Computed values

r²SCAN+rVV10 gives the reaction O-Hf(C5H5)(NMe2)2* + O3 → O-Hf(NMe2)2(C5H5O3)* (oxidant's insertion; following O-H* + HfCp(NMe2)3 → O-Hf(C5H5)(NMe2)2* + HNMe2; the grafted Hf is bonded to one O of the surface) on α-cristobalite SiO2(101) with single silanols (one OH per surface Si) at 4.9 per nm² (1.63 nm² cell) a newly formed C-O bond length in the product (shorter of two) of 1.46 angstrom and a R_C–O (product, longer of two bonds formed) of 1.46 angstrom.